| Formula | Symmetry | System | Method | Remark | Result |
|---|---|---|---|---|---|
| Cu2ZrSn | P63/mmc, #194 | (11-20)-oriented surface | DFT-r2SCAN | on (11−20), O next to Zr, H to Cu and Zr | barrier to splitting adsorbed H2O in r2SCAN 0.56 eV; transition-state energy for splitting H2O in r2SCAN -0.57 eV; energy of H2O's fragments side by side in r2SCAN -2.32 eV |
| 3C-germanium carbide | - | - | HSE06 with spin-orbit coupling where it matters, averaged at 300 K, over all directions | - | mean hole mass in HSE06 0.57 mₑ |